Crystal; Symmetry; Functional; Computed band gap [eV]
Na4CdO3; #14; GW (G₀W₀@HSE06); 3.83